Calculated properties

r²SCAN gives the (110) surface plane of tetragonal YSc4Pd5 (P4/mmm) (4.7 Å film) an average nearest-neighbor distance ⟨dNN⟩ of 2.662 Å, a film thickness (nucleus to nucleus) of 2.619 Å and a separation of the closest pair of atoms of 2.624 Å.
r²SCAN predicts that the (110) surface plane of monoclinic NbW4 (C2/m) (4.2 Å film) has an average nearest-neighbor distance ⟨dNN⟩ of 2.499 Å, a film thickness (nucleus to nucleus) of 2.974 Å and a separation of the closest pair of atoms of 2.440 Å.
HSE06 gives the (010) surface plane of monoclinic zinc tungstate (P2_1/c) (9.3 Å film) an average nearest-neighbor distance ⟨dNN⟩ of 1.822 Å, a film thickness (nucleus to nucleus) of 9.653 Å and a separation of the closest pair of atoms of 1.750 Å.
PBEsol predicts that the (010) surface plane of orthorhombic Rh6NiAl5 (Cmmm) (18.8 Å film) has an average nearest-neighbor distance ⟨dNN⟩ of 2.529 Å, a film thickness (nucleus to nucleus) of 16.98 Å and a separation of the closest pair of atoms of 2.484 Å.
PBEsol gives a thin (001)-oriented layer of V2W5 (about 14 Å thick ({310} on the underlying cubic axes), with Mo for the outermost W) an average nearest-neighbor distance ⟨dNN⟩ of 2.598 Å, a thickness between the outermost atoms of 12.43 Å and a shortest interatomic distance between a substituted site and the remainder of the film of 2.467 Å.
PBEsol gives the (10-10) surface plane of hexagonal UPtSn (P-62m) (6.3 Å film) an average nearest-neighbor distance ⟨dNN⟩ of 2.778 Å, a film thickness (nucleus to nucleus) of 4.644 Å and a separation of the closest pair of atoms of 2.731 Å.
r²SCAN predicts that the (110) surface plane of tetragonal Ta3Mn (P4/mmm) (4.4 Å film) has an average nearest-neighbor distance ⟨dNN⟩ of 2.484 Å, a film thickness (nucleus to nucleus) of 2.179 Å and a separation of the closest pair of atoms of 2.407 Å.
PBEsol predicts that the (11-20) surface plane of rhombohedral Ti2FeCoSb2 (R3m) (8.2 Å film) has an average nearest-neighbor distance ⟨dNN⟩ of 2.383 Å, a film thickness (nucleus to nucleus) of 6.475 Å and a separation of the closest pair of atoms of 2.277 Å.
r²SCAN gives the (010) surface plane of orthorhombic cesium tribromide (Pnma) (6.5 Å film) an average nearest-neighbor distance ⟨dNN⟩ of 2.829 Å, a film thickness (nucleus to nucleus) of 3.604 Å and a separation of the closest pair of atoms of 2.527 Å.
r²SCAN gives the (0001) surface plane of trigonal La2Pd6B (P-3m1) (10.6 Å film) an average nearest-neighbor distance ⟨dNN⟩ of 2.314 Å, a film thickness (nucleus to nucleus) of 8.211 Å and a separation of the closest pair of atoms of 2.117 Å.
r²SCAN gives the (110) surface plane of tetragonal TiVO4 (I4_1md) (11.4 Å film) an average nearest-neighbor distance ⟨dNN⟩ of 1.823 Å, a film thickness (nucleus to nucleus) of 11.01 Å and a separation of the closest pair of atoms of 1.724 Å.
PBEsol gives a thin (110)-oriented layer of SrCa4Mg (about 8 Å thick (on the ordered crystal's own axes), with La for the outermost Ca) an average nearest-neighbor distance ⟨dNN⟩ of 3.462 Å, a thickness between the outermost atoms of 5.818 Å and a shortest interatomic distance between a substituted site and the remainder of the film of 3.255 Å.
HSE06 predicts that the (010) surface of Sc2V2O7 (C2/m) (8.9 Å film) has an average nearest-neighbor distance ⟨dNN⟩ of 1.827 Å, a film thickness (nucleus to nucleus) of 7.685 Å and a separation of the closest pair of atoms of 1.730 Å.
PBEsol gives a (001) film of TiGa2 (about 12 Å thick, with Al for the outermost Ga) an average nearest-neighbor distance ⟨dNN⟩ of 2.672 Å, a thickness between the outermost atoms of 10.45 Å and a shortest interatomic distance between a substituted site and the remainder of the film of 2.772 Å.
PBEsol gives the (110) surface of Sc5FeZn4 (P4/mmm) (9.1 Å film) an average nearest-neighbor distance ⟨dNN⟩ of 2.715 Å, a film thickness (nucleus to nucleus) of 7.092 Å and a separation of the closest pair of atoms of 2.494 Å.
PBEsol gives the (100) surface plane of monoclinic Au3Sn4 (C2/m) (3.8 Å film) an average nearest-neighbor distance ⟨dNN⟩ of 2.715 Å, a film thickness (nucleus to nucleus) of 3.206 Å and a separation of the closest pair of atoms of 2.680 Å.
r²SCAN gives the (010) surface of TiAl5 (C2/m) (4.3 Å film) an average nearest-neighbor distance ⟨dNN⟩ of 2.691 Å, a film thickness (nucleus to nucleus) of 2.657 Å and a separation of the closest pair of atoms of 2.654 Å.
r²SCAN predicts that the (110) surface plane of cubic VMnRuZn (F-43m) (6.2 Å film) (remark: doubtful) has an average nearest-neighbor distance ⟨dNN⟩ of 2.499 Å, a film thickness (nucleus to nucleus) of 4.641 Å and a separation of the closest pair of atoms of 2.407 Å.
PBEsol predicts that the (110) surface of Zr4NO (I41md) (5.4 Å film) has an average nearest-neighbor distance ⟨dNN⟩ of 2.154 Å, a film thickness (nucleus to nucleus) of 4.111 Å and a separation of the closest pair of atoms of 2.089 Å.
PBEsol predicts that the (001) surface plane of monoclinic Pt3S2Se2Te2 (C2/m) (17.4 Å film) has an average nearest-neighbor distance ⟨dNN⟩ of 2.460 Å, a film thickness (nucleus to nucleus) of 14.23 Å and a separation of the closest pair of atoms of 2.314 Å.
PBEsol gives the (100) surface of FeIrPt6 (I4/mmm) (3.9 Å film) an average nearest-neighbor distance ⟨dNN⟩ of 2.597 Å, a film thickness (nucleus to nucleus) of 2.044 Å and a separation of the closest pair of atoms of 2.498 Å.
r²SCAN predicts that the (101) surface plane of tetragonal HfPd4Zn5 (P4/mmm) (6.0 Å film) has an average nearest-neighbor distance ⟨dNN⟩ of 2.553 Å, a film thickness (nucleus to nucleus) of 5.485 Å and a separation of the closest pair of atoms of 2.519 Å.
r²SCAN predicts that the (10-10) surface plane of hexagonal TaReSi (P-62m) (11.8 Å film) has an average nearest-neighbor distance ⟨dNN⟩ of 2.510 Å, a film thickness (nucleus to nucleus) of 10.31 Å and a separation of the closest pair of atoms of 2.348 Å.
HSE06 predicts that the (100) surface plane of orthorhombic Cd5S3Te2 (Imm2) (4.3 Å film) has an average nearest-neighbor distance ⟨dNN⟩ of 2.526 Å, a film thickness (nucleus to nucleus) of 3.164 Å and a separation of the closest pair of atoms of 2.458 Å.
PBEsol gives the (110) surface plane of triclinic Gd3CuO6 (P-1) (8.8 Å film) (remark: doubtful: the cells may differ in a second way, such as a distortion that only some of them made, so their differences needn't come from the stated change) an average nearest-neighbor distance ⟨dNN⟩ of 2.036 Å, a film thickness (nucleus to nucleus) of 7.788 Å and a separation of the closest pair of atoms of 1.824 Å.
r²SCAN gives the (001) surface plane of orthorhombic Au6Ag5Ge (Immm) (18.3 Å film) an average nearest-neighbor distance ⟨dNN⟩ of 2.850 Å, a film thickness (nucleus to nucleus) of 16.72 Å and a separation of the closest pair of atoms of 2.693 Å.
r²SCAN predicts that the (001) surface plane of orthorhombic LaNiGe2 (Pnma) (15.7 Å film) has an average nearest-neighbor distance ⟨dNN⟩ of 2.539 Å, a film thickness (nucleus to nucleus) of 14.26 Å and a separation of the closest pair of atoms of 2.257 Å.
HSE06 predicts that the (11-20) surface plane of rhombohedral SnGe4Se4Te (R3m) (6.0 Å film) has an average nearest-neighbor distance ⟨dNN⟩ of 2.513 Å, a film thickness (nucleus to nucleus) of 4.242 Å and a separation of the closest pair of atoms of 2.319 Å.
r²SCAN predicts that the (100) surface plane of tetragonal LaIrGeN (P4/nmm) (12.1 Å film) has an average nearest-neighbor distance ⟨dNN⟩ of 2.145 Å, a film thickness (nucleus to nucleus) of 10.69 Å and a separation of the closest pair of atoms of 1.899 Å.
r²SCAN predicts that the (100) surface of Sc4Ru3Co (I4/mmm) (8.9 Å film) has an average nearest-neighbor distance ⟨dNN⟩ of 2.660 Å, a film thickness (nucleus to nucleus) of 6.646 Å and a separation of the closest pair of atoms of 2.577 Å.
r²SCAN predicts that the (101) surface plane of tetragonal Ca5Ag (P4/mmm) (11.0 Å film) has an average nearest-neighbor distance ⟨dNN⟩ of 3.342 Å, a film thickness (nucleus to nucleus) of 10.02 Å and a separation of the closest pair of atoms of 2.971 Å.
r²SCAN gives the (010) surface plane of monoclinic Ta3Mo (P2_1/m) (9.2 Å film) an average nearest-neighbor distance ⟨dNN⟩ of 2.696 Å, a film thickness (nucleus to nucleus) of 6.878 Å and a separation of the closest pair of atoms of 2.677 Å.